Calculated properties

hexagonal GaN (P63mc), wurtzite structure, in shear on (10-11) along [-12-10], other stresses relaxed by RPBE (remark: the same calculation in r2SCAN missed its lab check) -> theoretical shear strength at the first true-stress peak 21.3 GPa